First-principles data

Compound  Space group  Functional  Basal-plane ρλ [10⁻¹⁶ Ω m²]  (ρλ)_c [10⁻¹⁶ Ω m²]  Polycrystalline Poisson's ratio ν (Hill average)  Longitudinal sound velocity v$_{l}$ (polycrystalline) [km/s]  Aggregate shear-wave velocity V$_{S}$ [km/s]  Debye temperature derived from elastic moduli [K]
tetragonal SrMgIn$_{2}$Al  I-4m2, no. 119  GGA-PBEsol  18.64  46.55  0.239  4.187  2.452  274.5